compound, symmetry, case, functional, remark, surface energy σ [J/m2]
GeIrS, P2₁/c, (1 0 2) surface plane, r2SCAN, -, 1.3
La2MgNiO6, R-3, "(02-21) surface, no spin", r2SCAN+U, may be polar, 1.8
aluminum trifluoride, Pm-3m, (2 1 0) surface plane, r2SCAN+rVV10, -, 1.1
MgInGaO4, P4122, (110) surface, r2SCAN, -, 1.3
Y₃CSb, P4/mbm, (1 1 0) surface plane, r2SCAN+rVV10, -, 1.0
Cu2HgSiSe4, I-42m, (001) surface, r2SCAN+rVV10, -, 0.4
Ba₅Sb₂O₂, P4/mmm, (1 0 2) surface plane, r2SCAN+rVV10, -, 0.6
Nb2BS, P63/mmc, (0001) surface, r2SCAN, -, 1.4
BaIn, Cmcm, (0 1 0) surface plane, r2SCAN+rVV10, -, 0.4
pyrochlore Nd₂Pt₂O₇, -, (2 1 1) surface plane, r2SCAN, -, 1.9
potassium sulphite, P-3m1, (0001) surface plane, r2SCAN+rVV10, may be polar, 0.7
MgHgSn2P4, I-4, (103) surface, r2SCAN+rVV10, may be polar, 0.8
MgBeSn₂As₄, I-4, (1 0 3) surface plane, r2SCAN+rVV10, may be polar, 0.9
NaAs, P21/c, (101) surface, r2SCAN+rVV10, -, 0.4
wurtzite-stannite Cu2ZnGeS4, Pmn21, (010) surface, r2SCAN, -, 0.3
BaSrZr₂O₆, Cmmm, (1 0 0) surface plane, r2SCAN, -, 1.2